Computed values

At the DFT (LDA) level, wz-AlN:Ca,Ge with 12.5% Ca and 12.5% Ge as percentages of all cation sites (zero stress, single Al$_{36}$Ca$_6$Ge$_6$N$_{48}$ SQS, homogeneous polarization switching via the nonpolar h-BN-like phase) (remark: the same calculation in r2SCAN+rVV10 missed its lab check; real films switch at far lower fields) shows a theoretical intrinsic coercivity from the steepest slope of the polarization-reversal path, forward of 29.8 MV/cm and an intrinsic coercive field from max. dE/dP along the path, backward switching of 28.4 MV/cm.

According to DFT-r2SCAN, wurtzite Ga0.75Sc0.25N with Lu on 16.7% of the cation sites (stress-free, one quasi-random Ga28Sc12Lu8N48 cell, uniform polarization reversal through the layered hexagonal structure) (remark: the same calculation in r2SCAN+rVV10 missed its lab check; real films switch at far lower fields) has a theoretical intrinsic coercivity from the steepest slope of the polarization-reversal path, forward of 15.7 MV/cm and an intrinsic coercive field from max. dE/dP along the path, backward switching of 16.3 MV/cm.

At the DFT-PBEsol level, Y-substituted wurtzite AlN (16.7% cation-site substitution) ((0001)-oriented film at +2% epitaxial strain, biaxial, one Al$_{40}$Y$_8$N$_{48}$ special quasirandom structure, uniform switching through the hexagonal layered (h-BN-type) phase) (remark: the same calculation in r2SCAN+rVV10 missed its lab check; real films switch at far lower fields) shows a theoretical intrinsic coercivity from the steepest slope of the polarization-reversal path, forward of 22.4 MV/cm and an intrinsic coercive field from max. dE/dP along the path, backward switching of 22.4 MV/cm.

At the r2SCAN+rVV10 level, Hf$_{0.5}$Zr$_{0.5}$O$_2$ (polar orthorhombic Pca2₁) doped with Ni on 9.38% of the cation sublattice and charge-balanced by vacancies on 4.69% of O sites (fully relaxed, one Zr$_{15}$Hf$_{14}$Ni$_3$O$_{61}$ SQS, uniform shift-across (SA) switching path through Pbcm, O passing through the cation planes) (remark: this method missed its lab check; real films switch at far lower fields) shows a theoretical intrinsic coercivity from the steepest slope of the polarization-reversal path, forward of 21.8 MV/cm and an intrinsic coercive field from max. dE/dP along the path, backward switching of 10.7 MV/cm.

According to DFT (LDA), Y,Ti-codoped polar orthorhombic (Pca2_1) Hf$_{0.5}$Zr$_{0.5}$O$_2$ with Y on 6.25% and Ti on 3.12% of the cation sites and compensating vacancies on 1.56% of the O sites (zero pressure, single Zr$_{15}$Hf$_{14}$Y$_2$TiO$_{63}$ SQS realization, uniform (no nucleation or domain walls) switching through the tetragonal phase) (remark: the same calculation in r2SCAN+rVV10 missed its lab check; real films switch at far lower fields) has a theoretical intrinsic coercivity from the steepest slope of the polarization-reversal path, forward of 8.4 MV/cm and an intrinsic coercive field from max. dE/dP along the path, backward switching of 10.1 MV/cm.

According to DFT-r2SCAN, HfO$_2$:Si (Pca2₁, Si on 6.25% of cation sites) ((001)-oriented film at 0% epitaxial strain, biaxial, one Hf$_{30}$Si$_2$O$_{64}$ special quasirandom structure, uniform switching through the t-phase) (remark: the same calculation in r2SCAN+rVV10 missed its lab check; the tetragonal structure is distorted; real films switch at far lower fields) has a theoretical intrinsic coercivity from the steepest slope of the polarization-reversal path, forward of 10.3 MV/cm and an intrinsic coercive field from max. dE/dP along the path, backward switching of 14.9 MV/cm.

According to DFT-r2SCAN, the noncentrosymmetric orthorhombic Pca2₁ polymorph of HfO$_2$ ((101) film, +1% biaxial strain, homogeneous switching via the tetragonal phase) (remark: the same calculation in r2SCAN+rVV10 missed its lab check; real films switch at far lower fields) has a theoretical intrinsic coercivity from the steepest slope of the polarization-reversal path, forward of 18.4 MV/cm and an intrinsic coercive field from max. dE/dP along the path, backward switching of 18.2 MV/cm.

At the DFT (LDA) level, the polar Pca2₁ phase of ZrO$_2$ doped with N on 3.12% of anion sites and compensated by vacancies on 1.56% of O sites (Zr$_{32}$O$_{61}$N$_2$ cell relaxed to zero stress, spatially uniform P reversal passing through the tetragonal configuration) (remark: the same calculation in r2SCAN+rVV10 missed its lab check; real films switch at far lower fields) shows a theoretical intrinsic coercivity from the steepest slope of the polarization-reversal path, forward of 8.5 MV/cm and an intrinsic coercive field from max. dE/dP along the path, backward switching of 7.6 MV/cm.

At the DFT-PBEsol level, HfO$_2$ (polar orthorhombic Pca2₁) doped with Mg on 3.12% of the cation sublattice and charge-balanced by vacancies on 1.56% of O sites ((111) film, -3% biaxial strain, Hf$_{31}$MgO$_{63}$ SQS cell, homogeneous polarization switching via Pbcm with O crossing the cation planes) (remark: the same calculation in r2SCAN+rVV10 missed its lab check; real films switch at far lower fields) shows a theoretical intrinsic coercivity from the steepest slope of the polarization-reversal path, forward of 16.0 MV/cm and an intrinsic coercive field from max. dE/dP along the path, backward switching of 17.1 MV/cm.

At the DFT-r2SCAN level, ZrO$_2$:Ce (Pca2₁, Ce on 6.25% of cation sites) ((111)-oriented film at -1% epitaxial strain, biaxial, one Zr$_{30}$Ce$_2$O$_{64}$ special quasirandom structure, uniform switching through the t-phase) (remark: the same calculation in r2SCAN+rVV10 missed its lab check; real films switch at far lower fields) shows a theoretical intrinsic coercivity from the steepest slope of the polarization-reversal path, forward of 7.6 MV/cm and an intrinsic coercive field from max. dE/dP along the path, backward switching of 7.8 MV/cm.

At the DFT (LDA) level, HfO$_2$:Si (Pca2₁, Si on 6.25% of cation sites) (stress-free cell, one SQS of composition Hf$_{30}$Si$_2$O$_{64}$, uniform +P to -P reversal, polar ↔ spacer layers) (remark: the same calculation in r2SCAN+rVV10 missed its lab check; real films switch at far lower fields) shows a theoretical intrinsic coercivity from the steepest slope of the polarization-reversal path, forward of 13.9 MV/cm and an intrinsic coercive field from max. dE/dP along the path, backward switching of 13.8 MV/cm.

At the DFT-PBEsol level, polar orthorhombic (Pca21) Hf0.5Zr0.5O2 with La on 3.12% of the cation sites and Ta on 3.12% of the cation sites (stress-free, one quasi-random Hf15Zr15LaTaO64 cell, uniform polarization reversal through the tetragonal structure) (remark: the same calculation in r2SCAN+rVV10 missed its lab check; real films switch at far lower fields) shows a theoretical intrinsic coercivity from the steepest slope of the polarization-reversal path, forward of 13.7 MV/cm and an intrinsic coercive field from max. dE/dP along the path, backward switching of 12.8 MV/cm.

At the DFT-PBEsol level, Gd,F-codoped polar orthorhombic ZrO$_2$ (Pca2₁) with Gd on 3.12% of cation sites and F on 1.56% of anion sites (fully relaxed, one Zr$_{31}$GdO$_{63}$F SQS, uniform shift-across (SA) switching path through Pbcm, O passing through the cation planes) (remark: the same calculation in r2SCAN+rVV10 missed its lab check; real films switch at far lower fields) shows a theoretical intrinsic coercivity from the steepest slope of the polarization-reversal path, forward of 14.3 MV/cm and an intrinsic coercive field from max. dE/dP along the path, backward switching of 14.2 MV/cm.

At the DFT-r2SCAN level, polar orthorhombic (Pca21) Hf0.5Zr0.5O2 with Ga on 6.25% of the cation sites and compensating vacancies on 1.56% of the O sites ((001) film at -2% biaxial strain, one quasi-random Hf15Zr15Ga2O63 cell, uniform polarization reversal with oxygen crossing the cation planes, through Pbcm) (remark: the same calculation in r2SCAN+rVV10 missed its lab check; real films switch at far lower fields) shows a theoretical intrinsic coercivity from the steepest slope of the polarization-reversal path, forward of 15.5 MV/cm and an intrinsic coercive field from max. dE/dP along the path, backward switching of 13.8 MV/cm.

According to DFT (LDA), ZrO$_2$ (polar orthorhombic Pca2₁) doped with Ca on 3.12% of the cation sublattice and charge-balanced by vacancies on 1.56% of O sites ((001) film, +2% biaxial strain, Zr$_{31}$CaO$_{63}$ SQS cell, homogeneous polarization switching via Pbcm with O crossing the cation planes) (remark: the same calculation in r2SCAN+rVV10 missed its lab check; real films switch at far lower fields) has a theoretical intrinsic coercivity from the steepest slope of the polarization-reversal path, forward of 14.3 MV/cm and an intrinsic coercive field from max. dE/dP along the path, backward switching of 14.3 MV/cm.

At the r2SCAN+rVV10 level, Sc,F-codoped polar orthorhombic ZrO$_2$ (Pca2₁) with Sc on 6.25% of cation sites and F on 3.12% of anion sites (zero pressure, single Zr$_{30}$Sc$_2$O$_{62}$F$_2$ SQS realization, uniform (no nucleation or domain walls) switching through the tetragonal phase) (remark: this method missed its lab check; real films switch at far lower fields) shows a theoretical intrinsic coercivity from the steepest slope of the polarization-reversal path, forward of 11.8 MV/cm and an intrinsic coercive field from max. dE/dP along the path, backward switching of 10.3 MV/cm.

At the DFT (LDA) level, polar o-ZrO$_2$ co-doped on the cation sublattice with Gd (12.5%) and Ta (12.5%) (fully relaxed, one Zr$_{24}$Gd$_4$Ta$_4$O$_{64}$ SQS, uniform shift-across (SA) switching path through Pbcm, O passing through the cation planes) (remark: the same calculation in r2SCAN+rVV10 missed its lab check; real films switch at far lower fields) shows a theoretical intrinsic coercivity from the steepest slope of the polarization-reversal path, forward of 14.7 MV/cm and an intrinsic coercive field from max. dE/dP along the path, backward switching of 15.7 MV/cm.

At the DFT-PBEsol level, Hf$_{0.5}$Zr$_{0.5}$O$_2$:Te (Pca2₁, Te on 3.12% of cation sites) (zero pressure, single Zr$_{16}$Hf$_{15}$TeO$_{64}$ SQS realization, uniform (no nucleation or domain walls) switching through the tetragonal phase) (remark: the same calculation in r2SCAN+rVV10 missed its lab check; real films switch at far lower fields) shows a theoretical intrinsic coercivity from the steepest slope of the polarization-reversal path, forward of 16.7 MV/cm and an intrinsic coercive field from max. dE/dP along the path, backward switching of 16.3 MV/cm.

At the DFT-PBEsol level, Hf$_{0.5}$Zr$_{0.5}$O$_2$:Ti (Pca2₁, Ti on 6.25% of cation sites) (-3% biaxially strained (001) film, disorder represented by a single Hf$_{15}$Zr$_{15}$Ti$_2$O$_{64}$ SQS, concerted polarization flip, polar and spacer layers exchanging roles) (remark: the same calculation in r2SCAN+rVV10 missed its lab check; real films switch at far lower fields) shows a theoretical intrinsic coercivity from the steepest slope of the polarization-reversal path, forward of 16.4 MV/cm and an intrinsic coercive field from max. dE/dP along the path, backward switching of 16.6 MV/cm.

According to DFT-r2SCAN, Sc-substituted wurtzite GaN (33.3% cation-site substitution) ((0001)-oriented film at +3% epitaxial strain, biaxial, one Ga$_{32}$Sc$_{16}$N$_{48}$ special quasirandom structure, uniform switching through the hexagonal layered (h-BN-type) phase) (remark: the same calculation in r2SCAN+rVV10 missed its lab check; real films switch at far lower fields) has a theoretical intrinsic coercivity from the steepest slope of the polarization-reversal path, forward of 17.0 MV/cm and an intrinsic coercive field from max. dE/dP along the path, backward switching of 16.9 MV/cm.

At the DFT-r2SCAN level, Hf$_{0.5}$Zr$_{0.5}$O$_2$:Ti (Pca2₁, Ti on 12.5% of cation sites) (stress-free cell, one SQS of composition Hf$_{14}$Zr$_{14}$Ti$_4$O$_{64}$, uniform +P to -P reversal, polar ↔ spacer layers) (remark: the same calculation in r2SCAN+rVV10 missed its lab check; another path to the same state is lower; real films switch at far lower fields) shows a theoretical intrinsic coercivity from the steepest slope of the polarization-reversal path, forward of 7.0 MV/cm and an intrinsic coercive field from max. dE/dP along the path, backward switching of 11.0 MV/cm.

According to DFT-r2SCAN, Al-substituted wurtzite Ga$_{0.75}$Sc$_{0.25}$N (8.33% cation-site substitution) (zero stress, single Ga$_{32}$Sc$_{12}$Al$_4$N$_{48}$ SQS, homogeneous polarization switching via the nonpolar h-BN-like phase) (remark: the same calculation in r2SCAN+rVV10 missed its lab check; real films switch at far lower fields) has a theoretical intrinsic coercivity from the steepest slope of the polarization-reversal path, forward of 26.2 MV/cm and an intrinsic coercive field from max. dE/dP along the path, backward switching of 26.3 MV/cm.

At the DFT-r2SCAN level, polar orthorhombic (Pca21) ZrO2 with Ti on 6.25% of the cation sites ((001) film at -3% biaxial strain, one quasi-random Zr30Ti2O64 cell, uniform polarization reversal with oxygen crossing the cation planes, through Pbcm) (remark: the same calculation in r2SCAN+rVV10 missed its lab check; real films switch at far lower fields) shows a theoretical intrinsic coercivity from the steepest slope of the polarization-reversal path, forward of 13.4 MV/cm and an intrinsic coercive field from max. dE/dP along the path, backward switching of 13.2 MV/cm.

At the DFT-r2SCAN level, Hf$_{0.5}$Zr$_{0.5}$O$_2$ (polar orthorhombic Pca2₁) doped with Gd on 6.25% of the cation sublattice and charge-balanced by vacancies on 1.56% of O sites (-3% biaxially strained (111) film, disorder represented by a single Hf$_{15}$Zr$_{15}$Gd$_2$O$_{63}$ SQS, concerted polarization flip, polar and spacer layers exchanging roles) (remark: the same calculation in r2SCAN+rVV10 missed its lab check; real films switch at far lower fields) shows a theoretical intrinsic coercivity from the steepest slope of the polarization-reversal path, forward of 8.7 MV/cm and an intrinsic coercive field from max. dE/dP along the path, backward switching of 4.5 MV/cm.

According to DFT-r2SCAN, ZrO$_2$ doped with 12.5% Ta (cation-site basis) in the polar orthorhombic Pca2_1 phase, with 3.12% cation vacancies (cation-site basis) as charge compensation (stress-free cell, one SQS of composition Zr$_{27}$Ta$_4$O$_{64}$, uniform +P to -P reversal, polar ↔ spacer layers) (remark: the same calculation in r2SCAN+rVV10 missed its lab check; real films switch at far lower fields) has a theoretical intrinsic coercivity from the steepest slope of the polarization-reversal path, forward of 6.8 MV/cm and an intrinsic coercive field from max. dE/dP along the path, backward switching of 5.6 MV/cm.

According to DFT-PBEsol, Y,Ti-codoped polar orthorhombic (Pca2_1) ZrO$_2$ with Y on 6.25% and Ti on 3.12% of the cation sites and compensating vacancies on 1.56% of the O sites (zero pressure, single Zr$_{29}$Y$_2$TiO$_{63}$ SQS realization, uniform (no nucleation or domain walls) switching through the tetragonal phase) (remark: the same calculation in r2SCAN+rVV10 missed its lab check; real films switch at far lower fields) has a theoretical intrinsic coercivity from the steepest slope of the polarization-reversal path, forward of 6.9 MV/cm and an intrinsic coercive field from max. dE/dP along the path, backward switching of 6.8 MV/cm.

According to r2SCAN+rVV10, Y,Ga-codoped polar orthorhombic (Pca2_1) Hf$_{0.5}$Zr$_{0.5}$O$_2$ with Y on 3.12% and Ga on 3.12% of the cation sites and compensating vacancies on 1.56% of the O sites (stress-free cell, one SQS of composition Hf$_{15}$Zr$_{15}$YGaO$_{63}$, uniform +P to -P reversal, polar ↔ spacer layers) (remark: this method missed its lab check; another path to the same state is lower; real films switch at far lower fields) has a theoretical intrinsic coercivity from the steepest slope of the polarization-reversal path, forward of 14.8 MV/cm and an intrinsic coercive field from max. dE/dP along the path, backward switching of 12.1 MV/cm.

According to DFT-PBEsol, polar orthorhombic (Pca21) Hf0.5Zr0.5O2 with Y on 6.25% of the cation sites, compensating vacancies on 1.56% of the O sites and uncompensated vacancies on 3.12% of the O sites (stress-free, one quasi-random Hf15Zr15Y2O61 cell, uniform polarization reversal with the polar and spacer layers swapping roles) (remark: the same calculation in r2SCAN+rVV10 missed its lab check; the saddle didn't fully converge; an electronic state is unsure; real films switch at far lower fields) has a theoretical intrinsic coercivity from the steepest slope of the polarization-reversal path, forward of 9.4 MV/cm and an intrinsic coercive field from max. dE/dP along the path, backward switching of 8.1 MV/cm.

At the DFT-PBEsol level, Gd,Ti-codoped polar orthorhombic (Pca2_1) Hf$_{0.5}$Zr$_{0.5}$O$_2$ with Gd on 6.25% and Ti on 3.12% of the cation sites and compensating vacancies on 1.56% of the O sites (zero pressure, single Zr$_{15}$Hf$_{14}$Gd$_2$TiO$_{63}$ SQS realization, uniform (no nucleation or domain walls) switching through the tetragonal phase) (remark: the same calculation in r2SCAN+rVV10 missed its lab check; real films switch at far lower fields) shows a theoretical intrinsic coercivity from the steepest slope of the polarization-reversal path, forward of 9.0 MV/cm and an intrinsic coercive field from max. dE/dP along the path, backward switching of 9.7 MV/cm.

At the DFT-PBEsol level, polar orthorhombic (Pca21) ZrO2 with Gd on 6.25% of the cation sites, Ti on 3.12% of the cation sites and compensating vacancies on 1.56% of the O sites (stress-free, one quasi-random Zr29Gd2TiO63 cell, uniform polarization reversal with the polar and spacer layers swapping roles) (remark: the same calculation in r2SCAN+rVV10 missed its lab check; real films switch at far lower fields) shows a theoretical intrinsic coercivity from the steepest slope of the polarization-reversal path, forward of 6.5 MV/cm and an intrinsic coercive field from max. dE/dP along the path, backward switching of 6.0 MV/cm.

At the DFT (LDA) level, HfO$_2$:Sn (Pca2₁, Sn on 6.25% of cation sites) (zero pressure, single Hf$_{30}$Sn$_2$O$_{64}$ SQS realization, uniform (no nucleation or domain walls) switching through the tetragonal phase) (remark: the same calculation in r2SCAN+rVV10 missed its lab check; real films switch at far lower fields) shows a theoretical intrinsic coercivity from the steepest slope of the polarization-reversal path, forward of 17.7 MV/cm and an intrinsic coercive field from max. dE/dP along the path, backward switching of 19.2 MV/cm.

According to DFT-PBEsol, In-substituted wurtzite AlN (50% cation-site substitution) (zero stress, single Al$_{24}$In$_{24}$N$_{48}$ SQS, homogeneous polarization switching via the nonpolar h-BN-like phase) (remark: the same calculation in r2SCAN+rVV10 missed its lab check; real films switch at far lower fields) has a theoretical intrinsic coercivity from the steepest slope of the polarization-reversal path, forward of 31.9 MV/cm and an intrinsic coercive field from max. dE/dP along the path, backward switching of 32.0 MV/cm.